Formula	Space group	System	Functional	Remark	Result
wurtzite GaN	P63mc	Sc on Ga's site, charge 0	r²SCAN	-	average net Bader charge of 4 nitrogen atoms at a distance of 2.1 Å from the defect centre -1.67 e; Bader charge on a single N atom at 3.2 Å from the defect centre -1.62 e; average net Bader charge of 10 gallium atoms at a distance of 3.2 Å from the defect centre 1.61 e; average net Bader charge of 2 nitrogen atoms at a distance of 3.7 Å from the defect centre -1.62 e; Bader charge on a single Ga atom at 5.1 Å from the defect centre 1.61 e
oxidation of the Zn–S bond in the ZnS cluster model Zn(OH)(H<sub>2</sub>O)<sub>2</sub>-SH by Br<sub>2</sub> in aqueous solution	-	stepwise oxidation mechanism, 3 additional explicit waters, etchant concentration 1 mol/L	ωB97M-V/C-PCM//B3LYP-D4	this method missed its lab check; includes the metal's uptake of water; the metal may hold too few waters	Gibbs energy ΔG of the post-reactive complex relative to the reactants at infinite separation (25 °C) -142.3 kJ/mol
half-monolayer (2×1) phase of O in triply coordinated sites on Mo(110)	-	Cl atom (bonded to W; Cl-W 2.29 Å) of intact adsorbed WCl5, 0.89 nm⁻² coverage	r2SCAN on r2SCAN+rVV10 geometries	partly dissociated, with a bond stretched by over 18%; at best metastable, as a reacted form is lower; may include a change of magnetic state	Q<sub>Bader</sub> of Cl (final state, incl. core-hole charge) 0.06 e; number of electrons gained by the adsorbate on core-hole formation from Bader analysis, which overestimates the charge transfer 0.68
MgO	Fm-3m	B on Mg's site next to Ti on Mg's site, charge +3, Cs symmetry, local vibrational mode: the 2nd highest of 4	RPBE at r2SCAN's lattice	its lab check passed, but had no case like this	harm. freq. 1123 1/cm
hydrolysis of the Si–O bond of Si(CH<sub>3</sub>)(OH)<sub>2</sub>-OSiH<sub>3</sub> (a low-k organosilicate cluster model) in aqueous solution	-	associative reaction in pure water with 2 more waters included explicitly	DLPNO-CCSD(T)/CBS//B3LYP-D4 plus ωB97M-V/SMD solvation	this method missed its lab check; the change with temperature is unreliable	log10 of the reaction rate per bond in 1/s from the Eyring equation for pure water at 80 °C -7.7; log10 of the reaction rate per bond in 1/s from the Eyring equation for pure water at 160 °C -5.8
polar orthorhombic (Pca21) ZrO<sub>2</sub> with Pr on 12.5% of the cation sites and compensating vacancies on 3.12% of the O sites	-	fully relaxed (zero stress), one Zr<sub>28</sub>Pr<sub>4</sub>O<sub>62</sub> SQS realization, single ferroelectric domain, Voigt axes 1 ∥ long lattice vector and 3 ∥ P counted from fluorite	r²SCAN	not checked against measurements; the polar phase is strongly distorted	piezoelectric strain constant d<sub>33</sub> 0.2 pm/V; piezoelectric strain constant d<sub>31</sub> -0.6 pm/V; piezoelectric strain constant d<sub>32</sub> -1.7 pm/V; piezoelectric strain constant d<sub>15</sub> 2.6 pm/V; piezoelectric strain constant d<sub>24</sub> 12.2 pm/V; d<sub>33,f</sub> with in-plane substrate clamping, along c -0.51 pm/V
SiHF3 adsorbed on Si-terminated HfSi(210) (axes b < c < a)	-	-	r2SCAN+rVV10//rev-vdW-DF2	the same calculation in rev-vdW-DF2 missed its lab check; some starts fell apart, so it may be short-lived	energy of adsorption (negative = exothermic) -1.20 eV; formation energy referenced to gas-phase HF, SiH<sub>4</sub> and H<sub>2</sub> -5.36 eV
clean Au(111)	-	ordered monolayer of the carboxylic acid C12H25NO2 (R-COOH → RCOO* + ½ H2, R = 11-aminoundecyl), packing density 4.58 molecules/nm², 1 per supercell	BEEF-vdW on rev-vdW-DF2 geometries	not checked against measurements; without the herringbone reconstruction	per-molecule reaction energy ΔE<sub>r</sub> (from the uncoated surface and gaseous reactant, ΔE<sub>r</sub> < 0 favorable) -0.26 eV; work function Φ of the uncoated substrate 5.34 eV
N2 adsorbed on Al/Ru-terminated RuAl(110)	-	-	detailed balance with unit sticking on optB88-vdW//rev-vdW-DF2	the same calculation in rev-vdW-DF2 missed its lab check on binding energies	log10 k<sub>des</sub> (s⁻¹) at 200 °C 6.2; log10 k<sub>des</sub> (s⁻¹) at 300 °C 7.7; log10 k<sub>des</sub> (s⁻¹) at 400 °C 8.8
CoSi	P213	Br trapped at a vacancy of Si, Br next to 7 Co and 6 Si, including the vacancy's formation, Br taken from HBr with release of H2, removed Si referred to the pure element	r²SCAN	not checked against measurements	solution energy without ZPE correction 6.19 eV; zero-point-corrected energy of solution ΔE<sub>sol</sub> 6.20 eV
initially bare Rh(111), after adsorbing 12.1 I per nm²	-	reaction 1/2 I2(g) → I(surface), 0.75 nm² cell	RPBE//r2SCAN+rVV10	r2SCAN+rVV10 missed its lab check; a rebuilt layer, which a real surface needn't reach; r2SCAN+rVV10's magnetism here may be an artefact	coverage-averaged reaction energy, 0 → this coverage -0.47 eV; average reaction energy from 8.0 per nm² to this coverage 0.03 eV
a-In-Ga-O (cation ratio In:Ga = 1:2)	-	O atom (bonded to 2 In and 2 Ga at 1.82 to 2.29 Å), defect-free, melt-quenched sample 6	r2SCAN with semicore states	such values missed their lab check; a learned potential made the glass	oxygen-17 quadrupolar coupling C_Q -2.40 MHz
ZB GaAs	-	(Te<sub>As</sub> + As<sub>Ga</sub>) complex, charge +1, atom: Ga with 3 As at 2.43 to 2.44 Å and 1 Te at 2.64 Å, 2.6 Å from the defect	r²SCAN	-	ground-state q<sub>Bader</sub>(Ga) 0.65 e; Δq<sub>Bader</sub>(Ga) relative to the pristine bulk -0.02 e
reactant complex (RC) of the oxidative addition Mo(C<sub>6</sub>H<sub>6</sub>)(CO)<sub>2</sub>(g) + HI(g) → MoH(C<sub>6</sub>H<sub>6</sub>)I(CO)<sub>2</sub>(g)	-	total electron spin 0	PW6B95-D3(BJ)//ωB97X-D3(BJ)	not checked against measurements	relative enthalpy at 298 K (vs. separated reactants) -82.8 kJ/mol
polar orthorhombic (Pca21) Hf0.5Zr0.5O2 with Mg on 3.12% of the cation sites, compensating vacancies on 1.56% of the O sites and uncompensated vacancies on 1.56% of the O sites	-	stress-free, one quasi-random Zr16Hf15MgO62 cell	r2SCAN+rVV10	-	average Bader charge per Mg atom 1.77 e; average Bader charge per Hf atom 2.73 e; average Bader charge per Zr atom 2.61 e; average Bader charge per O atom -1.36 e
3C-SiC	-	Ag<sub>Si</sub>, 3C polytype, charge 0, spin 3/2, about Td symmetry, nucleus: Ag with 4 C at 2.14 Å, part of the defect and with the most spin	PBEsol on HSE06 geometries	-	integrated spin magnetization in the atom's Voronoi volume 0.444 electrons
a single Pt adatom on Cu(110) under 3% of biaxial tension	-	-	transition-state theory on PBEsol with r2SCAN+rVV10's prefactor	not checked against measurements; the adatom is metastable, as it's lower once it enters or rearranges the surface	Γ<sub>hop</sub> per path in the easiest direction at 25 °C 9100 s⁻¹; Γ<sub>hop</sub> per path in the easiest direction at 100 °C 420000 s⁻¹; Γ<sub>hop</sub> per path in the easiest direction at 250 °C 3.3e+07 s⁻¹; Γ<sub>hop</sub> per path in the easiest direction at 400 °C 3.7e+08 s⁻¹
Ir(111)-(2×2) with 0.25 ML of O in fcc sites	-	surface Ir atom (bonded to 9 Ir, and to C of the adsorbate; 1.2 Å below the adsorbate-free surface's top heavy atom; one of 2 alike) beside intact adsorbed C2H2, 0.98 nm⁻² coverage	r2SCAN+rVV10	a bond of the surface opens	d<sub>min</sub>(Ir–Ir) 2.66 Å; Ir-Ir bond length (max) 2.77 Å; interatomic distance of the Ir-C bond (substrate to adsorbate) 2.11 Å
single-silanol α-cristobalite SiO<sub>2</sub>(101) (4.9 nm⁻²) dosed with 2.5 nm⁻² HCl	-	one impact of a neutral 50 eV Ar atom, incident along the normal, on a line that passes 1.64 Å from O 0.3 Å below the top and 1.97 Å from H at the top, slab at 0 K, at the moment of the greatest force on the projectile	r2SCAN molecular dynamics	one trajectory, not a mean	total force on the impinging particle 45.8 eV/Å; distance from the impinging particle to its closest silicon neighbor 1.55 Å; depth of the projectile relative to the highest host atom (positive below, negative above) 1.69 Å; projectile KE 14.91 eV
orthorhombic ZrSi<sub>2</sub>	Cmcm, #63	Nb<sub>i</sub>	PBEsol on r2SCAN geometries	not checked against measurements	Nb defect formation energy (reference: elemental bulk Nb) 2.74 eV
2H-AlN	-	(v<sub>Al</sub> + S<sub>N</sub>) complex, charge 0, spin 1, about Cs symmetry, nucleus: N with 4 Al at 1.89 to 1.90 Å, 2.9 Å from the atom with the most spin, mean of 2 alike, the higher in isotropic coupling's size of 2 such	PBEsol on HSE06 geometries	-	a<sub>iso</sub>(¹⁴N) 1.42 MHz; ¹⁴N anisotropic hyperfine constant b (A∥ = a + 2b) 1.31 MHz; ¹⁴N nuclear quadrupole coupling constant 0.16 MHz; integrated spin magnetization in the atom's Voronoi volume 0.048 electrons
clean IrO<sub>2</sub>(110) with adsorbed CO	-	coverage 0.83 × 10¹⁴ cm⁻², molecular state	rev-vdW-DF2	the same calculation in r2SCAN+rVV10 missed its lab check; the thin slab distorts	adsorption energy, defined as E(adsorbate/surface) − E(surface) − E(free adsorbate) -2.41 eV
Si<sub>3</sub>N<sub>4</sub>-covered Si(001)	-	Si atom (bonded to 1 H at 1.50 Å and 3 N at 1.67 to 1.74 Å; bonded to the added H; 1.8 Å into the amorphous Si3N4 from the interface) at an N vacancy with added H (charge 0; 0.3 Å into the amorphous Si3N4 from the interface) in a stack	PBEsol ΔSCF on HSE06 geometries	atoms' shifts narrowly missed their lab check; one small model of the interface; atoms move off their sites; the frozen core made Si's shifts 12% too large in test molecules	Si 2p core-level shift relative to the same atom in the defect-free structure -0.56 eV; Si 2p chemical shift due to initial-state effects, relative to the same atom in the defect-free system -0.53 eV; final-state relaxation contribution to the Si 2p BE shift vs. the same atom with no defect -0.03 eV
TiCl3 adsorbed on Si/Ti-terminated Ti5Si3(0001)	-	-	detailed balance with unit sticking on r2SCAN+rVV10//rev-vdW-DF2	the same calculation in rev-vdW-DF2 missed its lab check on binding energies; run without spin, with rev-vdW-DF2's change with spin added; the program warned about an electronic state	log10 k<sub>des</sub> (s⁻¹) at 200 °C -27.6; log10 k<sub>des</sub> (s⁻¹) at 300 °C -19.7; log10 k<sub>des</sub> (s⁻¹) at 400 °C -14.2